Formula	Symmetry	System	Functional	Remark	Result
corundum (aluminium oxide)	-	Si substituting for Al adjacent to a vacancy on the Al sublattice, most stable geometry for each charge state	DD-r2SCAN	the supercell may bias an open shell's anisotropy; not checked against measurements	slope of the defect formation energy versus biaxial strain in the (001) plane (tensile positive) for charge state 0 82 meV/%; rate of change of the formation energy with uniaxial-stress tensile strain along [100], q = 0, lowest value over orientations 13 meV/%; strain sensitivity of the defect formation energy under [100] uniaxial tensile stress, signed maximum over orientations (q = 0) 42 meV/%
low quartz (silicon dioxide)	-	B substituting for Si adjacent to P substituting for Si, most stable geometry for each charge state	HSEsol	the supercell may bias an open shell's anisotropy; not checked against measurements	gradient of formation energy against tensile biaxial strain, (001) plane, charge +1, p-type limit (E_F at VBM) 118 meV/%; minimum ∂E_form/∂ε over orientations, uniaxial tension along [100] with lateral relaxation, charge state +1, Fermi level at E_v 34 meV/%; strain coefficient of the formation energy (tension positive) for uniaxial loading along [100] with free lateral relaxation, most positive over orientations, charge +1, Fermi level at E_V 63 meV/%
baddeleyite-type hafnium dioxide	-	Ti substituting for Hf adjacent to the H interstitial, most stable geometry for each charge state	DD-r2SCAN	the pair may not be bound; the supercell may bias an open shell's anisotropy; not checked against measurements	gradient of formation energy against tensile biaxial strain, (001) plane, charge -2, p-type limit (E_F at VBM) -75 meV/%; strain coefficient of the formation energy for uniaxial stress along [100], tension positive, charge state q = -2, E_F = VBM -122 meV/%
monoclinic gallia	-	Hg substituting for Ga, most stable geometry for each charge state	DFT (r2SCAN)	the supercell may bias an open shell's anisotropy; not checked against measurements	gradient of formation energy against tensile biaxial strain, (001) plane, charge +1, p-type limit (E_F at VBM) -151 meV/%; strain coefficient of the formation energy for uniaxial stress along [100], tension positive, charge state q = +1, E_F = VBM -14 meV/%
indium gallium zinc oxide	P2/m	Si substituting for Ga adjacent to a Zn-on-Ga antisite defect, ordered cation distribution, stable (not metastable) configuration for each charge state	DD-r2SCAN	the supercell may bias an open shell's anisotropy; not checked against measurements	gradient of formation energy against tensile biaxial strain, (001) plane, charge +1, p-type limit (E_F at VBM) 121 meV/%; strain coefficient of the formation energy for uniaxial stress along [100], tension positive, charge state q = +1, E_F = VBM 44 meV/%
monoclinic zirconium oxide	P21/c	Rh substituting for Zr, most stable geometry for each charge state	hybrid DFT (HSE06)	the supercell may bias an open shell's anisotropy; not checked against measurements	slope of the defect formation energy versus biaxial strain in the (001) plane (tensile positive) for charge state 0 130 meV/%; strain derivative of the defect formation energy under uniaxial tension along [100], charge state 0 10 meV/%
rutile SnO2	P42/mnm	Ru on Sn's site, in its lowest form at each charge	DD-r2SCAN	the supercell may bias an open shell's anisotropy; not checked against measurements	slope of the defect formation energy versus biaxial strain in the (001) plane (tensile positive) for charge state 0 90 meV/%; strain derivative of the defect formation energy under uniaxial tension along [100], charge state 0 18 meV/%
beta-trisilicon tetranitride	-	B substituting for Si adjacent to C substituting for Si, most stable geometry for each charge state	DD-r2SCAN	the supercell may bias an open shell's anisotropy; not checked against measurements	slope of the defect formation energy versus biaxial strain in the (001) plane (tensile positive) for charge state 0 124 meV/%; rate of change of the formation energy with uniaxial-stress tensile strain along [100], q = 0, lowest value over orientations -28 meV/%; strain sensitivity of the defect formation energy under [100] uniaxial tensile stress, signed maximum over orientations (q = 0) 153 meV/%
bixbyite In2O3	Ia-3	Pd on In's site, in its lowest form at each charge	DFT (r2SCAN)	the supercell may bias an open shell's anisotropy; not checked against measurements	minimum dE_f/dε over defect orientations for biaxial tensile strain in the (001) plane, charge state 0 2 meV/%; largest (most positive or least negative) strain derivative of the formation energy among defect orientations, (001) biaxial tension, q = 0 53 meV/%; rate of change of the formation energy with uniaxial-stress tensile strain along [110], q = 0, lowest value over orientations -10 meV/%; strain sensitivity of the defect formation energy under [110] uniaxial tensile stress, signed maximum over orientations (q = 0) 41 meV/%
MgO	Fm-3m	P on O's site, in its lowest form at each charge	DFT (r2SCAN)	the supercell may bias an open shell's anisotropy; not checked against measurements	slope of the defect formation energy versus biaxial strain in the (001) plane (tensile positive) for charge state 0 -301 meV/%; rate of change of the formation energy with uniaxial-stress tensile strain along [110], q = 0, lowest value over orientations -172 meV/%; strain sensitivity of the defect formation energy under [110] uniaxial tensile stress, signed maximum over orientations (q = 0) -114 meV/%